With rVV10, we obtain for WNbSe₄ [P6̄m2, hexagonal] a lattice parameter along the a axis of 3.427 Å, a c of 13.06 Å, a density ρ of 7.409 g cm⁻³ and an average distance from each atom to its closest neighbor of 2.605 Å.

With PBE, we obtain for Al₂Ti₅C₃ MAX phase (under uniaxial strain of -1% in the [0001] direction) a calculated band gap Eg of 0.0 eV.

With PBE, we obtain for a two-dimensional (2D) nanosheet of WS₂ (tungsten disulfide) (both in-plane lattice constants changed by +1%) a lowest zone-center optical phonon frequency (negative if imaginary) of 284.1 cm-1.

With PBE, we obtain for MoTiHf₂Si₂ [P2₁/m, monoclinic] (+2.4% (010) biaxial strain) a calculated band gap Eg of 0.0 eV.

With PBE+U, we obtain for FeMg₃Sr₄F₁₆ [Cm, monoclinic] a cell volume per atom of 14 Å3/atom.

Calculations on Ba₄KSb₃O [I4/mcm, tetragonal] (under uniaxial strain of +1% in the [001] direction) with PBE yield a mean transverse strain ε_trans of -0.260 %.

Calculations on RuPt₃SiGe₃ [Pm, monoclinic] with r2SCAN yield a cell volume per atom of 16 Å3/atom.

With r2SCAN, we obtain for RuCoB2 [I-4m2] an average DOS within approximately ±0.2 eV of the Fermi level of 0.479 states/eV per atom.

Calculations on InBi (indium bismuthide) [Pmmn, orthorhombic] (-3% (001) biaxial strain, out-of-plane dimension fixed) with r2SCAN+D4 yield a DOS(EF) of 0.382 states/eV per atom.

Calculations on Al₄BaSi₃ [P4/mmm, tetragonal] with r2SCAN+D3(BJ) yield an average DOS within approximately ±0.2 eV of the Fermi level of 0.353 states/eV per atom.

Calculations on a sheet of ZrSnSe4 with r2SCAN yield a work function Φ of 6.0 eV.

Calculations on AgAu₃Pd₂ [C2/m, monoclinic] (+1% (001) biaxial strain, out-of-plane dimension fixed) with r2SCAN yield an average DOS within approximately ±0.2 eV of the Fermi level of 0.320 states/eV per atom and a mean in-plane stress σ∥ (positive = tensile) of 3.073 GPa.